Simulation summary

## hydroxylated α-cristobalite SiO2(101) (single silanols, 4.9 OH/nm²), band of the Si-O stretch of OH bonded to Si (mixed with the bend of OH bonded to Si; motion of the slab's own bonds; 8 modes per cell) at the reacting site before the step O-H* + HfBr4 → O-HfBr3* + HBr, 1.6 nm² cell
rev-vdW-DF2 results
remark: not checked against measurements
integrated IR absorption intensity per cell, polarised along the surface normal: 530 km/mol